gas-phase metathesis (C5H5)2MoH2 + SiCl$_4$ → (C5H5)2MoHCl + SiHCl$_3$
functional: ωB97M-V//ωB97X-D3(BJ)
Eckart κ(T) for the highest transition state at T = 100 °C: 1
Eckart κ(T) for the highest transition state at T = 200 °C: 1
Eckart κ(T) for the highest transition state at T = 300 °C: 1
Eckart κ(T) for the highest transition state at T = 400 °C: 1